Simulation summary

| Formula | Symmetry | Case | Method | Remark | Result |
|---|---|---|---|---|---|
| ordered In0.5Ga0.5As | - | thin (110)-oriented layer, thickness t ≈ 8 Å | LDA | - | calculated bandgap 0.98 eV |
| rhombohedral Ni2CuAl4 | #160 | - | EAM (force field) | doubtful: it relaxed to a cell whose proportions differ from the given one's by over 8% | cell volume per atom 14.4 Å3/atom |
| monoclinic BiTeS | #12 | - | PBEsol | - | minimum nearest-neighbour distance 2.694 Å |
| orthorhombic Zr3N2 | #71 | - | PET-OMAD-S (machine-learned potential) | - | ΔE_f -1.69 eV/atom |
| cubic LaAg4Sn | #216 | neutral lanthanum vacancy, 24-atom supercell, referenced to the pure elements | PET-OMAD-S (machine-learned potential) | - | ΔE_f 2.16 eV |
| Cu2BiO3 | P21/c | - | HSE06 | - | cell volume per atom 13.7 Å3/atom |
| rhombohedral Eu2PBr (10-10) | #166 | 6.1 Å thick layer | r2SCAN | doubtful | mean density of states in a window of roughly ±0.2 eV centred on E_F 1.447 states/eV per atom |
| tetragonal Y2Pt2Sn (100) | #127 | 3.8 Å thick layer | r2SCAN | doubtful | mean density of states in a window of roughly ±0.2 eV centred on E_F 0.492 states/eV per atom |
| ScZrPtPd | - | thin (110)-oriented layer, thickness ≈ 9 Å, Cu substituted for the outermost Pd | PBEsol | - | mean nearest-neighbour distance 2.663 Å; vertical distance between the top and bottom atoms 7.368 Å; d_NN between a substituted site and the rest of the film 2.667 Å |
| trigonal Sc2GeSb2Te7 | #164 | - | r²SCAN+rVV10 | - | unit cell dimension a 4.202 Å; c-axis length 24.18 Å |
| NbMoPt14 | P4/mmm | - | PBEsol | - | mean density of states in a window of roughly ±0.4 eV centred on E_F 0.910 states/eV per atom |
| rhombohedral KNa2Au3As2 | #166 | - | r2SCAN | - | unit cell dimension a 5.829 Å; c-axis length 19.59 Å |
| tetragonal HfAuAg | #129 | - | r2SCAN | - | cell volume per atom 18.7 Å3/atom |
| cubic Mn2AuS4 | #227 | neutral manganese on the gold site, supercell of 28 atoms | HSE06 | - | mean density of states in a window of roughly ±0.4 eV centred on E_F 0.287 states/eV per atom; spin polarisation of the electronic states near the Fermi level 98.68 %; total magnetization of the cell 34 Bohr magnetons; largest on-site spin moment 4.238 Bohr magnetons |
| trigonal Nb2W4Mo3 | #164 | - | SG4 | - | calculated bandgap 0.00 eV |
| GeAl2O4 | Ama2 | neutral Ge vacancy, 42-atom cell, from the pure elements | PBEsol | - | ΔE_f 4.73 eV |